Simulation summary

PBEsol run on AgZnPO4 (space group I-4) finished: lattice constant a = 5.108 Å, c-axis length = 7.526 Å, crystallographic density D_x = 4.536 g cm⁻³, nearest-neighbor distance averaged over all atoms = 1.722 Å, mean nearest-neighbour (NN) separation for oxygen = 1.553 Å
r2SCAN run on SrAuBiSe3 (space group P21/m) finished: lattice constant a = 8.378 Å, unit cell dimension b = 4.094 Å, c-axis length = 10.04 Å
r2SCAN run on β-MoSi₂ (space group P6₂22), C-for-Si substitution (C_Si), substitution level 1/18 finished: lattice constant a = 4.572 Å, c-axis length = 6.514 Å, average distance from the dopant site to its 10 nearest neighbors = 2.568 Å, per-atom volume change ΔV/V_0 = -1.515 %
PBEsol run on Mo₄Nb, (010) thin film, around 9 Å thick, {110} surface in the parent cubic setting finished: lattice constant a = 3.154 Å, unit cell dimension b = 22.26 Å, nearest-neighbor distance averaged over all atoms = 2.666 Å, thickness between the outermost atoms = 6.796 Å
r2SCAN run on MgGeNb₂O₈ (space group Cm) finished: lattice constant a = 12.47 Å, unit cell dimension b = 3.813 Å, c-axis length = 6.592 Å
r2SCAN run on MgLaCu2Si2 (space group C2/m), Au substituting for Cu, 1 in 8 finished: lattice constant a = 7.220 Å, unit cell dimension b = 4.168 Å, c-axis length = 7.195 Å, average distance from the dopant site to its 7 nearest neighbors = 2.672 Å, per-atom volume change ΔV/V_0 = 1.597 %
PBEsol run on AlZn₄Au₃Ca₂ (space group C222), Ag-for-Zn substitution (Ag_Zn) (site 1 of 3), substitution level 1/12 finished: lattice constant a = 5.750 Å, unit cell dimension b = 5.792 Å, c-axis length = 11.56 Å, average distance from the dopant site to its 8 nearest neighbors = 2.796 Å, per-atom volume change ΔV/V_0 = 0.662 %
r2SCAN run on Al₅NbTi₄ (space group Cm), Cd-for-Al substitution (Cd_Al) (next to 6 Al, 2 Nb and 4 Ti), substitution level 1/15 finished: lattice constant a = 17.58 Å, unit cell dimension b = 2.909 Å, c-axis length = 6.704 Å, average distance from the dopant site to its 12 nearest neighbors = 2.901 Å, per-atom volume change ΔV/V_0 = 1.071 %
r2SCAN run on Si3C4 (space group Imm2), Ga substituting for Si (site 6 of 6), 16.7% Ga finished: lattice constant a = 2.923 Å, unit cell dimension b = 3.019 Å, c-axis length = 31.80 Å, average distance from the dopant site to its 4 nearest neighbors = 2.000 Å, per-atom volume change ΔV/V_0 = 2.175 %
r2SCAN run on delafossite CuScO₂ (space group R3̄m), Li-for-Cu substitution (Li_Cu), substitution level 1/7 finished: lattice constant a = 3.212 Å, c-axis length = 17.04 Å, average distance from the dopant site to its 2 nearest neighbors = 1.821 Å, per-atom volume change ΔV/V_0 = -0.173 %
r2SCAN run on ScS (space group P6₃/mmc), W-for-Sc substitution (W_Sc), substitution level 1/16 finished: lattice constant a = 3.636 Å, c-axis length = 12.27 Å, average distance from the dopant site to its 6 nearest neighbors = 2.558 Å, per-atom volume change ΔV/V_0 = -1.187 %
r2SCAN run on GaNi₃Ca₂Si₄ (space group P4̄m2), Sc-for-Ca substitution (Sc_Ca), substitution level 1/8 finished: lattice constant a = 3.935 Å, c-axis length = 9.901 Å, average distance from the dopant site to its 16 nearest neighbors = 3.051 Å, per-atom volume change ΔV/V_0 = -1.177 %
PBEsol run on Ga₆Ir₄Y, (001) thin film, film thickness ~9 Å, plane indexed on the ordered lattice finished: lattice constant a = 6.495 Å, nearest-neighbor distance averaged over all atoms = 2.498 Å, thickness between the outermost atoms = 8.159 Å
r2SCAN run on SrAg2Te2 (space group I4/mmm) finished: lattice constant a = 4.277 Å, c-axis length = 15.23 Å
r2SCAN run on CaCoGa4 (space group Pmma) finished: lattice constant a = 7.648 Å, unit cell dimension b = 3.918 Å, c-axis length = 6.793 Å, crystallographic density D_x = 6.166 g cm⁻³, nearest-neighbor distance averaged over all atoms = 2.514 Å, shortest interatomic distance d_min = 2.279 Å
PBEsol run on Ni5Al (space group Cmmm), Zn substituting for Al, 1 in 6 finished: lattice constant a = 3.519 Å, unit cell dimension b = 10.46 Å, c-axis length = 3.488 Å, average distance from the dopant site to its 12 nearest neighbors = 2.488 Å, per-atom volume change ΔV/V_0 = 0.003 %